[PBEsol] MnPd9Au2 in P4/mmm, Cu substituting for Au, 1 in 4 (remark: doubtful): DOS spin polarization near EF = 5.05 %, net magnetic moment of the simulation cell (spin only) = 9.787 μ_B
[HSE06] Mg3Ca(10-11) slab in P63/mmc, 7.9 Å film: density of states within about 0.2 eV of the Fermi energy = 0.643 states/eV per atom